Simulation summary

At the r2SCANh level, monoclinic In2Ga2TeSe2S (Pm, no. 6) (remark: doubtful: it includes the strain energy of another functional's geometry) shows a ΔH_mix relative to In4TeSe2S (Pm) and Ga4TeSe2S (Pm) of 24.16 meV atom⁻¹.